DFT results

Sn2Ge3SiN8 in C2, +3.6% biaxial strain in the (001) plane
functional: PBE+D3
average electron effective mass: 0.14 m₀

Ru9Rh in P-6m2, -2% biaxial strain in the (0001) plane
functional: r²SCAN
atomic volume: 13.2 Å³ per atom

CoCuAl2 in P4/mmm
functional: r²SCAN
DOS near E$_{F}$ (about ±0.2 eV): 0.507 states/eV per atom
mean carrier speed at the Fermi energy: 4.666 10⁵ m/s

ZrAs2 in Pnma
functional: GGA-PBE
DOS near E$_{F}$ (about ±0.4 eV): 0.193 states/eV per atom

Al$_{2}$O$_{3}$ in R3m, #160, +1.5% biaxial strain in the (0001) plane, other dimensions held
functional: HSE06@PBE
theoretical band gap E$_{g}$: 5.71 eV
lab value: unstrained Al2O3 (phase not stated): band gap 8.8 eV (approximate)

LaBiTi2O6 in P4/mmm
functional: r²SCAN
remark: doubtful: it includes the strain energy of another functional's geometry
formation energy per atom: -2.84 eV per atom

ZrMoS$_{4}$ in P2/m, #10
functional: rVV10
lattice parameter along the a axis: 5.829 Å
cell length b: 3.473 Å
c lattice constant: 6.048 Å
ρ$_{calc}$: 4.279 g/cm^3
⟨d$_{NN}$⟩: 2.494 Å
β (conventional cell): 90.22 degrees

SnGe$_{2}$Se$_{3}$ in C2/m, #12, +1.5% biaxial strain in the (010) plane
functional: GGA-PBE
E(ε) − E(0): 3.178 meV/atom
average in-plane normal stress (+ tensile, − compressive): 1.296 GPa

Sc5Al3N8 in P2/m, Pm order with 54% unlike pairs
functional: GGA-PBE
formation energy per atom: -1.52 eV per atom

MnSnN$_{2}$ in P3m1, #156, +1.5% biaxial strain in the (0001) plane, other dimensions held
functional: rev-vdW-DF2
DOS near E$_{F}$ (about ±0.2 eV): 0.434 states/eV per atom
near-E$_{F}$ spin polarization: -2.56 %
largest atomic spin magnetic moment: 2.374 μB
E(ε) − E(0): 4.900 meV/atom
average in-plane normal stress (+ tensile, − compressive): 3.627 GPa

SnSi$_{7}$ in P$\bar{4}$3m, #215
functional: GGA-PBE
ρ$_{calc}$: 2.963 g/cm^3
⟨d$_{NN}$⟩: 2.413 Å
lattice parameter along the a axis: 5.611 Å
average nearest-neighbor distance at the 4-coordinate Sn site: 2.546 Å

Ta3Nb5N8 in P3m1, -0.8% biaxial strain in the (0001) plane
functional: r²SCAN
lattice parameter along the a axis: 2.924 Å
c lattice constant: 23.12 Å
ρ$_{calc}$: 10.86 g/cm^3
⟨d$_{NN}$⟩: 2.219 Å
shortest center-to-vertex distance in the Ta coordination polyhedron: 2.215 Å
longest center-to-vertex distance in the Ta coordination polyhedron: 2.225 Å